Relaxed structures from a DFT study of Cr on Si's site at the Si core of the 90° Shockley partial in SiC (F-43m)

They can include metastable forms and reference structures, such as a clean host or a free molecule. Learned potentials proposed many of the starting structures, and made any amorphous part.

The defect in the dipole's cell (C288CrSi287, charge +1, net moment 1 μB), relaxed in r2SCAN:
576
Lattice="15.0888 -15.1411 0.0158 16.9147 15.1411 -0.0209 0 0 12.3218" pbc="T T T"
C 8.443 -7.883 0.016
C 13.823 -7.883 0.006
Si 15.608 -7.254 0.006
C 15.644 -5.363 0.006
C 20.928 -5.381 0.007
Si 22.701 -4.785 0.023
Si 6.606 -4.698 0.009
Si 17.432 -4.734 0.004
C 22.753 -2.9 0.024
C 27.847 -2.916 0.007
C 6.539 -2.794 0.002
C 12.19 -2.822 0.001
C 17.537 -2.845 0.002
Si 2.881 -2.196 0.007
Si 14.032 -2.199 0.003
C 2.639 -0.306 0.015
C 14.282 -0.313 0.004
Si 6.054 0.399 0.007
C 16.273 2.212 -0.001
C 27.269 2.158 0.004
C 11.059 2.337 0.002
Si 18.079 2.843 -0.005
Si 29.044 2.829 -0.009
Si 12.823 2.898 0.005
C 18.152 4.734 0.001
C 23.549 4.682 0.028
C 12.863 4.762 0.008
Si 25.351 5.328 0.004
Si 9.346 5.394 -0.007
Si 14.63 5.378 0.004
Si 19.95 5.355 0.005
C 9.341 7.244 0
C 14.636 7.255 0.007
C 19.968 7.255 0.002
Si 11.106 7.855 0.021
Si 16.402 7.888 0
Si 21.758 7.887 0.006
C 11.083 9.716 0.048
C 16.366 9.776 -0.005
C 21.736 9.794 -0.005
Si 12.829 10.357 0.006
Si 18.13 10.41 -0.008
C 18.037 12.301 -0.018
Si 10.914 0.498 0.115
Si 23.544 2.755 0.065
Si 24.524 -2.323 0.17
C 25.057 -0.5 0.606
C 26.592 -0.493 1.315
Si 8.787 0.515 1.26
C 13.055 -12.935 1.543
Si 14.815 -12.295 1.546
C 14.739 -10.406 1.546
C 20.03 -10.361 1.531
Si 16.505 -9.77 1.545
C 11.13 -7.887 1.547
C 16.491 -7.884 1.545
C 21.776 -7.878 1.54
Si 12.93 -7.255 1.548
Si 18.261 -7.25 1.544
C 12.965 -5.352 1.548
C 18.292 -5.369 1.544
C 7.552 -5.298 1.547
Si 20.067 -4.752 1.546
Si 9.371 -4.676 1.517
Si 14.772 -4.73 1.547
C 20.149 -2.869 1.541
C 14.876 -2.836 1.549
C 9.42 -2.748 1.468
Si 11.335 -2.162 1.531
Si 16.696 -2.205 1.54
C 22.17 -0.382 1.49
C 16.93 -0.318 1.527
Si 18.759 0.311 1.499
Si 30.177 0.312 1.506
C 3.261 2.232 1.529
C 13.642 2.221 1.544
C 18.958 2.199 1.529
C 8.444 2.323 1.485
Si 20.794 2.804 1.533
Si 4.975 2.917 1.521
Si 15.425 2.852 1.542
Si 10.202 2.952 1.538
C 15.494 4.737 1.544
C 20.846 4.709 1.543
C 26.244 4.665 1.538
C 10.219 4.795 1.543
Si 6.694 5.41 1.514
Si 11.99 5.384 1.549
Si 17.276 5.369 1.541
C 17.291 7.26 1.541
C 22.668 7.252 1.548
Si 13.749 7.875 1.548
Si 19.072 7.891 1.54
C 13.715 9.75 1.549
C 19.044 9.789 1.534
Si 15.464 10.396 1.536
Si 20.824 10.431 1.535
C 15.374 12.282 1.522
Si 17.112 12.931 1.52
C 16.896 14.822 1.509
Si 11.131 -9.806 1.551
Si 23.547 -7.289 1.553
Si 7.545 -7.236 1.559
C 23.543 -5.444 1.56
Si 25.293 -4.836 1.626
C 3.833 -2.81 1.552
Si 21.924 -2.272 1.554
Si 26.966 -2.329 1.554
Si 5.617 -2.142 1.564
C 5.348 -0.251 1.595
C 11.725 -0.296 1.584
Si 3.481 0.349 1.554
Si 13.491 0.334 1.556
Si 26.269 2.726 1.551
Si 22.654 5.327 1.567
C 11.989 7.244 1.558
C 25.264 -2.994 1.715
C 24.384 2.107 1.656
Si 23.92 0.232 1.869
C 9.109 -0.282 2.934
Si 8.601 -2.114 3.035
C 29.282 -0.336 3.007
Si 21.339 0.268 3.019
Si 27.403 0.265 2.961
Si 7.571 2.961 3.029
C 7.578 4.809 3.047
C 15.715 -12.926 3.085
Si 17.461 -12.283 3.089
C 12.051 -10.422 3.088
C 17.395 -10.401 3.085
Si 13.834 -9.782 3.086
Si 19.146 -9.755 3.082
C 8.442 -7.886 3.096
C 13.823 -7.886 3.086
C 19.131 -7.885 3.084
Si 15.608 -7.256 3.085
Si 20.894 -7.269 3.082
Si 10.237 -7.237 3.086
C 15.645 -5.365 3.085
C 20.904 -5.414 3.086
C 10.259 -5.308 3.077
Si 22.67 -4.844 3.093
Si 12.082 -4.707 3.089
Si 17.432 -4.735 3.084
Si 6.653 -4.642 3.093
C 22.676 -3.019 3.09
C 27.85 -2.902 3.101
C 12.163 -2.805 3.099
C 17.533 -2.847 3.082
C 6.651 -2.667 3.089
Si 2.869 -2.198 3.084
Si 14.023 -2.193 3.092
Si 19.325 -2.224 3.079
C 2.628 -0.306 3.075
C 14.283 -0.308 3.109
C 19.543 -0.335 3.058
Si 0.823 0.324 3.063
Si 16.099 0.325 3.084
Si 10.874 0.352 3.11
C 11.016 2.239 3.068
C 16.282 2.212 3.079
C 21.657 2.156 3.096
C 27.245 2.163 3.063
C 5.82 2.357 3.066
Si 18.086 2.841 3.074
Si 29.033 2.818 3.058
Si 12.792 2.859 3.082
C 12.846 4.736 3.086
C 18.158 4.735 3.079
C 23.545 4.681 3.128
Si 25.352 5.325 3.086
Si 9.342 5.406 3.078
Si 14.62 5.365 3.084
Si 19.956 5.357 3.082
C 14.63 7.245 3.086
C 9.339 7.255 3.084
C 19.977 7.264 3.079
Si 11.108 7.85 3.104
Si 16.397 7.883 3.081
Si 21.772 7.903 3.084
C 11.092 9.701 3.13
C 16.362 9.771 3.076
C 21.764 9.829 3.074
Si 12.828 10.36 3.094
Si 18.125 10.406 3.072
C 18.029 12.296 3.061
Si 14.467 12.917 3.054
Si 6.011 0.509 3.204
Si 23.533 2.756 3.185
Si 24.357 -2.347 3.268
C 23.844 -0.513 3.732
Si 8.1 0.518 4.256
C 22.303 -0.502 4.405
C 26.735 -0.38 4.546
C 13.039 -12.939 4.62
Si 14.807 -12.3 4.625
C 14.735 -10.409 4.627
C 20.028 -10.361 4.63
Si 11.15 -9.783 4.629
Si 16.502 -9.773 4.626
C 11.14 -7.874 4.625
C 16.488 -7.887 4.626
C 21.777 -7.876 4.623
Si 18.258 -7.253 4.624
Si 23.547 -7.279 4.639
Si 7.543 -7.237 4.636
Si 12.935 -7.249 4.626
C 12.97 -5.351 4.625
C 18.287 -5.375 4.625
C 23.545 -5.427 4.646
C 7.55 -5.303 4.632
Si 20.061 -4.766 4.625
Si 9.365 -4.67 4.627
Si 14.775 -4.73 4.626
C 20.135 -2.893 4.622
C 3.808 -2.832 4.619
C 14.881 -2.839 4.627
C 9.404 -2.738 4.628
Si 21.907 -2.329 4.612
Si 26.961 -2.272 4.631
Si 16.696 -2.205 4.623
Si 5.574 -2.148 4.622
C 16.928 -0.318 4.623
Si 3.415 0.337 4.636
Si 18.738 0.315 4.604
Si 30.154 0.309 4.567
C 3.252 2.23 4.617
C 13.635 2.222 4.624
C 18.945 2.204 4.618
C 8.436 2.325 4.552
Si 15.423 2.849 4.619
Si 20.774 2.818 4.621
Si 26.34 2.805 4.636
Si 4.972 2.915 4.617
Si 10.193 2.909 4.603
C 15.492 4.735 4.623
C 20.838 4.719 4.627
C 26.28 4.71 4.621
C 10.215 4.77 4.612
Si 22.647 5.338 4.648
Si 6.695 5.409 4.597
Si 11.985 5.374 4.628
Si 17.275 5.365 4.62
C 11.987 7.237 4.64
C 17.29 7.256 4.62
C 22.664 7.258 4.63
Si 13.749 7.869 4.628
Si 19.07 7.885 4.619
C 13.717 9.742 4.628
C 19.038 9.78 4.612
Si 15.463 10.397 4.615
Si 20.815 10.419 4.612
C 15.372 12.286 4.6
Si 17.111 12.931 4.598
C 16.893 14.824 4.578
Si 25.302 -4.824 4.684
C 25.279 -2.974 4.74
Si 11.296 -2.157 4.656
C 5.16 -0.283 4.663
C 11.583 -0.271 4.701
Si 13.438 0.341 4.652
C 24.558 2.141 4.741
Si 24.989 0.259 4.953
C 7.808 -0.288 5.945
Si 21.512 0.259 6.049
Si 8.314 -2.141 6.093
C 19.63 -0.338 6.103
C 29.364 -0.339 6.124
Si 27.568 0.263 6.08
C 21.688 2.157 6.138
C 5.873 2.256 6.137
Si 7.583 2.945 6.099
C 7.577 4.795 6.128
Si 9.343 5.393 6.149
C 18.032 12.298 6.143
Si 14.472 12.908 6.142
C 15.709 -12.927 6.167
Si 17.455 -12.283 6.167
C 12.055 -10.415 6.171
C 17.395 -10.397 6.167
Si 13.836 -9.779 6.169
Si 19.146 -9.741 6.163
C 8.443 -7.883 6.177
C 13.823 -7.883 6.168
C 19.137 -7.869 6.165
Si 15.608 -7.254 6.167
Si 20.906 -7.254 6.165
Si 10.24 -7.243 6.166
C 15.644 -5.363 6.167
C 20.928 -5.382 6.169
C 10.27 -5.327 6.156
Si 22.701 -4.785 6.185
Si 6.599 -4.701 6.169
Si 12.089 -4.716 6.166
Si 17.432 -4.734 6.165
C 22.753 -2.901 6.186
C 27.847 -2.916 6.168
C 6.523 -2.807 6.161
C 12.188 -2.821 6.169
C 17.537 -2.844 6.163
Si 2.873 -2.198 6.166
Si 14.03 -2.198 6.168
Si 19.336 -2.221 6.154
C 2.617 -0.309 6.184
C 14.28 -0.313 6.173
Si 0.809 0.322 6.159
Si 16.087 0.324 6.157
Si 6.039 0.362 6.158
C 16.274 2.211 6.162
C 27.269 2.157 6.165
C 11.07 2.348 6.156
Si 18.079 2.843 6.157
Si 23.544 2.755 6.226
Si 29.044 2.829 6.153
Si 12.825 2.902 6.163
C 18.152 4.733 6.162
C 23.548 4.681 6.189
C 12.866 4.766 6.168
Si 25.351 5.328 6.165
Si 14.63 5.38 6.165
Si 19.949 5.353 6.166
C 9.34 7.244 6.159
C 14.636 7.256 6.167
C 19.966 7.252 6.162
Si 11.105 7.855 6.181
Si 16.401 7.888 6.161
Si 21.755 7.884 6.167
C 11.082 9.716 6.209
C 16.364 9.775 6.156
C 21.731 9.787 6.155
Si 12.829 10.356 6.166
Si 18.127 10.408 6.152
Si 24.524 -2.323 6.331
Si 10.91 0.505 6.29
C 25.058 -0.5 6.767
Si 8.795 0.519 7.279
C 26.592 -0.493 7.476
C 9.397 -2.726 7.619
C 8.451 2.327 7.615
C 13.054 -12.936 7.706
Si 14.814 -12.295 7.708
C 14.739 -10.406 7.708
C 20.032 -10.37 7.692
Si 11.131 -9.806 7.712
Si 16.505 -9.77 7.707
C 11.13 -7.887 7.708
C 16.491 -7.884 7.706
C 21.778 -7.886 7.703
Si 12.93 -7.255 7.709
Si 23.547 -7.292 7.713
Si 7.544 -7.237 7.718
Si 18.261 -7.25 7.706
C 12.966 -5.352 7.71
C 18.292 -5.369 7.706
C 23.543 -5.446 7.721
C 7.548 -5.302 7.707
Si 20.067 -4.753 7.708
Si 9.363 -4.666 7.673
Si 14.772 -4.73 7.708
C 20.149 -2.869 7.702
C 3.823 -2.817 7.712
C 14.877 -2.837 7.711
Si 21.924 -2.272 7.715
Si 26.966 -2.329 7.715
Si 5.604 -2.156 7.717
Si 11.327 -2.151 7.694
Si 16.696 -2.205 7.702
C 22.17 -0.382 7.65
C 16.932 -0.318 7.689
Si 3.474 0.345 7.713
Si 13.484 0.333 7.728
Si 18.76 0.311 7.661
Si 30.175 0.312 7.67
C 3.261 2.228 7.688
C 13.641 2.221 7.706
C 18.958 2.199 7.69
Si 26.269 2.726 7.712
Si 20.794 2.803 7.695
Si 4.98 2.903 7.667
Si 15.424 2.851 7.704
Si 10.199 2.958 7.683
C 15.494 4.737 7.705
C 20.845 4.708 7.704
C 26.244 4.665 7.699
C 10.22 4.8 7.7
Si 22.653 5.326 7.728
Si 6.698 5.399 7.672
Si 11.991 5.386 7.706
Si 17.275 5.368 7.702
C 11.989 7.246 7.718
C 17.29 7.259 7.702
C 22.666 7.25 7.709
Si 13.749 7.875 7.709
Si 19.071 7.889 7.7
C 13.715 9.751 7.71
C 19.041 9.786 7.695
Si 15.464 10.396 7.697
Si 20.819 10.425 7.693
C 15.373 12.281 7.684
Si 17.111 12.93 7.682
C 16.892 14.821 7.676
Si 25.292 -4.837 7.787
C 5.333 -0.266 7.752
C 11.719 -0.291 7.764
C 24.384 2.107 7.817
C 25.264 -2.995 7.876
Si 23.92 0.232 8.03
C 9.004 -0.266 8.997
Si 27.402 0.264 9.123
C 15.718 -12.926 9.247
Si 17.464 -12.284 9.248
C 12.051 -10.423 9.249
C 17.396 -10.402 9.246
Si 13.834 -9.783 9.247
Si 19.149 -9.759 9.24
C 13.823 -7.887 9.247
C 19.133 -7.889 9.244
Si 15.608 -7.256 9.246
Si 20.896 -7.274 9.243
Si 10.236 -7.235 9.245
C 15.645 -5.366 9.246
C 20.904 -5.418 9.248
C 10.256 -5.303 9.233
Si 12.081 -4.707 9.248
Si 17.432 -4.735 9.245
C 17.534 -2.848 9.243
C 6.636 -2.687 9.246
Si 2.87 -2.199 9.245
Si 19.326 -2.224 9.239
Si 8.559 -2.123 9.191
C 2.635 -0.307 9.242
C 19.544 -0.335 9.218
C 29.281 -0.336 9.17
Si 0.826 0.324 9.228
Si 16.102 0.324 9.247
Si 21.34 0.268 9.18
C 16.28 2.211 9.241
C 27.244 2.163 9.224
C 5.83 2.335 9.217
C 11.008 2.253 9.226
Si 18.085 2.841 9.235
Si 29.033 2.818 9.22
Si 7.577 2.922 9.17
Si 12.79 2.863 9.238
C 12.846 4.739 9.246
C 18.157 4.735 9.24
C 7.584 4.785 9.209
Si 25.352 5.325 9.247
Si 9.343 5.4 9.236
Si 14.62 5.366 9.244
Si 19.956 5.356 9.243
C 14.63 7.246 9.247
C 9.338 7.251 9.246
C 19.976 7.263 9.24
Si 16.397 7.884 9.242
Si 21.77 7.9 9.245
C 16.362 9.771 9.237
C 21.76 9.825 9.235
Si 18.126 10.406 9.233
C 18.03 12.297 9.223
Si 14.467 12.917 9.215
C 8.442 -7.886 9.256
Si 22.67 -4.845 9.254
Si 6.647 -4.654 9.251
C 22.676 -3.02 9.251
C 27.85 -2.903 9.263
C 12.161 -2.806 9.257
Si 14.023 -2.193 9.252
C 14.288 -0.309 9.272
Si 10.831 0.378 9.266
Si 6.043 0.491 9.315
C 21.657 2.156 9.258
Si 23.533 2.756 9.346
C 23.545 4.68 9.289
Si 11.108 7.849 9.264
C 11.091 9.7 9.291
Si 12.828 10.359 9.255
Si 24.357 -2.348 9.429
C 23.844 -0.514 9.893
Cr 8.162 0.463 10.507
C 22.304 -0.502 10.566
C 26.734 -0.381 10.707
Si 30.155 0.309 10.728
C 8.44 2.339 10.73
C 16.894 14.824 10.74
C 13.04 -12.939 10.781
Si 14.809 -12.3 10.785
C 14.735 -10.409 10.788
C 20.034 -10.367 10.787
Si 11.149 -9.783 10.789
Si 16.503 -9.773 10.786
C 11.14 -7.874 10.784
C 16.489 -7.887 10.787
C 21.78 -7.883 10.784
Si 18.258 -7.254 10.784
Si 23.548 -7.282 10.8
Si 7.544 -7.238 10.797
Si 12.935 -7.25 10.786
C 12.971 -5.352 10.784
C 18.287 -5.376 10.786
C 23.545 -5.429 10.807
C 7.55 -5.304 10.792
Si 20.061 -4.766 10.785
Si 25.302 -4.825 10.846
Si 9.364 -4.673 10.785
Si 14.775 -4.731 10.786
C 20.135 -2.893 10.783
C 3.818 -2.826 10.782
C 14.883 -2.841 10.786
C 9.399 -2.732 10.782
Si 21.907 -2.329 10.773
Si 26.961 -2.272 10.792
Si 5.587 -2.155 10.782
Si 11.295 -2.16 10.809
Si 16.698 -2.205 10.783
C 5.225 -0.274 10.814
C 11.559 -0.271 10.846
C 16.933 -0.319 10.783
Si 3.44 0.342 10.789
Si 13.437 0.343 10.805
Si 18.74 0.315 10.765
C 3.263 2.23 10.775
C 13.628 2.223 10.784
C 18.946 2.204 10.779
Si 15.422 2.849 10.78
Si 20.775 2.818 10.782
Si 26.339 2.806 10.797
Si 4.982 2.91 10.773
Si 10.203 2.915 10.769
C 15.491 4.735 10.784
C 20.839 4.719 10.788
C 26.279 4.71 10.782
C 10.217 4.775 10.776
Si 22.647 5.338 10.81
Si 6.701 5.4 10.755
Si 11.988 5.376 10.789
Si 17.275 5.366 10.781
C 11.988 7.238 10.801
C 17.29 7.257 10.781
C 22.664 7.258 10.791
Si 13.749 7.87 10.789
Si 19.071 7.886 10.78
C 13.718 9.743 10.789
C 19.04 9.783 10.773
Si 15.464 10.397 10.776
Si 20.818 10.421 10.773
C 15.373 12.287 10.762
Si 17.113 12.932 10.76
C 25.279 -2.974 10.901
C 24.557 2.141 10.902
Si 24.988 0.258 11.114
C 7.868 -0.314 12.234
Si 21.512 0.259 12.21
Si 27.568 0.263 12.241
C 15.713 -12.926 12.326
Si 17.459 -12.282 12.328
C 12.055 -10.415 12.331
C 17.396 -10.397 12.326
Si 13.836 -9.778 12.33
Si 19.147 -9.741 12.321
C 19.138 -7.87 12.323
Si 20.907 -7.253 12.323
Si 10.241 -7.245 12.326
C 10.272 -5.33 12.314
Si 12.09 -4.718 12.324
Si 8.352 -2.172 12.287
Si 19.337 -2.221 12.315
C 19.631 -0.338 12.264
C 29.363 -0.339 12.284
Si 0.819 0.324 12.315
Si 16.09 0.324 12.314
C 21.689 2.157 12.299
C 5.873 2.273 12.309
Si 7.582 2.948 12.282
C 7.581 4.796 12.297
Si 14.472 12.908 12.303
